First-principles data

formula	system	theory	remark	Ru Bader charge (ground state) [e]	Ru Bader charge (core-hole state, incl. hole charge) [e]	increase in the adsorbate's Bader electron population with the core hole (an overestimate of the charge transfer)
bare TiSi2 (001) substrate (C54 phase)	Ru atom (bonded to 4 C, and to 2 Si and 2 Ti of the surface) of intact adsorbed RuCp2, coverage 0.64 per nm²	r²SCAN on r²SCAN+rVV10 geometries	the thin slab distorts; the surface is metastable, as it has a lower form; partly dissociated, with a bond stretched by over 18%; a bond of the surface opens	-0.64	-0.80	0.97